With r²SCAN, we obtain for a neutral Rh vacancy in VRhSb (F-43m) (24-atom cell, from the pure elements) an E_form of 1.05 eV. Calculations on neutral antisite P on the Co sublattice (PCo) in dittmarite-type KH2CoPO5 (40-atom cell, from the pure elements) with r²SCAN (remark: doubtful) yield an E_form of 2.31 eV. Calculations on neutral antisite Mg on the Al sublattice (MgAl) in cubic CaMgAl4 intermetallic (#216) (48-atom cell, from the pure elements) with HSE06 (remark: doubtful: it includes the strain energy of another functional's geometry) yield an E_form of 0.21 eV. With r²SCAN, we obtain for neutral antisite Hf on the Ni sublattice (HfNi) (3-fold site) in monoclinic hafnium titanium nickel silicide (HfTi2Ni2Si3) (#6) (32-atom cell, from the pure elements) an E_form of 1.07 eV. With r²SCAN, we obtain for a neutral S vacancy (VS) (next to 2 Cu and 2 Rh) in rhombohedral rhodium copper sulfide (Rh3Cu3S8) (#166) (28-atom cell, from the pure elements) an E_form of 1.36 eV. Calculations on a neutral Hf vacancy in HfTi5C3N3 (P4mm) (48-atom cell, from the pure elements) with HSE06 (remark: doubtful: it includes the strain energy of another functional's geometry) yield an E_form of 6.24 eV. With r²SCAN+D3(BJ), we obtain for neutral antisite Sb on the In sublattice (SbIn) (site 2 of 3) in monoclinic indium gallium aluminum antimonide (In3GaAl4Sb8) (#6) (32-atom cell, from the pure elements) (remark: doubtful) an E_form of 1.85 eV. Calculations on a neutral H interstitial (H_i) in rhombohedral ZnSb2Te (#160) (28-atom cell, from the pure elements) with vdW-DF2 (remark: doubtful: it includes the strain energy of another functional's geometry) yield an E_form of 1.56 eV. With MACE-MPA-0 (machine-learned potential), we obtain for a neutral vanadium vacancy (Vac_V) (site 2 of 3) in tetragonal V3WMo4 intermetallic (#123) (32-atom cell, from the pure elements) an E_form of 3.70 eV. With r²SCAN+D4, we obtain for a neutral As-on-Ga antisite (site 4 of 4) in InGa4P4As (R3m) (30-atom cell, from the pure elements) an E_form of 2.65 eV. With HSE06, we obtain for a neutral O vacancy (VO) (site 1 of 3) in monoclinic BaMnAs2O8 (#12) (36-atom cell, from the pure elements) (remark: not the ground state) an E_form of 1.93 eV. Calculations on a neutral Au vacancy (site 2 of 3) in Pd6Au5Al (Immm) (24-atom cell, from the pure elements) with PBEsol (remark: doubtful: it relaxed to a cell whose proportions differ from the given one's by over 8%) yield an E_form of 1.69 eV. With PET-OMAD-S (machine-learned potential), we obtain for a neutral Au vacancy (VAu) (site 1 of 2) in rhombohedral Ba6IrPtAu2 intermetallic (#146) (30-atom cell, from the pure elements) an E_form of 0.96 eV. With PET-OMat-S (machine-learned potential), we obtain for a neutral Nb-on-Mo antisite in NbV2Mo (P4/mmm) (32-atom cell, from the pure elements) an E_form of 0.43 eV. With r²SCAN, we obtain for neutral antisite Na on the K sublattice (NaK) in monoclinic KNa2PO3S (#8) (32-atom cell, from the pure elements) an E_form of 0.49 eV. With PBEsol, we obtain for a neutral Ge vacancy (site 3 of 3) in Sn2Ge3SSe4 (Cm) (30-atom cell, from the pure elements) an E_form of 0.47 eV. With HSE06, we obtain for a neutral Co vacancy (VCo) (site 1 of 3) in orthorhombic Co5PdNi6 intermetallic (#65) (36-atom cell, from the pure elements) (remark: doubtful: it includes the strain energy of another functional's geometry) an E_form of 2.06 eV. Calculations on a neutral Al vacancy (VAl) (next to 3 Ag and 9 Al) in monoclinic Ag3Al5 intermetallic (#10) (32-atom cell, Ag-rich) with r²SCAN yield an E_form of 0.78 eV. With r²SCAN+D4, we obtain for a neutral Zn vacancy (site 2 of 3) in Zn6S5Se (P31m) (36-atom cell, from the pure elements) an E_form of 4.37 eV. Calculations on a neutral O vacancy (site 4 of 7) in BaCuP2O7 (P-1) (44-atom cell, from the pure elements) with r²SCAN yield an E_form of 4.26 eV. With PET-MAD-S 1.6 (machine-learned potential), we obtain for a neutral Ag vacancy (VAg) in sylvanite AuAgTe4 (24-atom cell, from the pure elements) an E_form of 0.63 eV. With HSE06, we obtain for a neutral Se vacancy (VSe) (site 1 of 3) in monoclinic Cd3ZnSSe3 (#6) (32-atom cell, from the pure elements) an E_form of 2.57 eV. Calculations on a neutral H interstitial (H_i) in trigonal KNiAu3C6N6 (#149) (34-atom cell, from the pure elements) with r²SCAN yield an E_form of 1.40 eV. Calculations on a neutral Ni vacancy (VNi) (site 2 of 2) in tetragonal Ni2CuIn intermetallic (#119) (32-atom cell, from the pure elements) with OFR2 (remark: doubtful: it includes the strain energy of another functional's geometry) yield an E_form of 0.51 eV.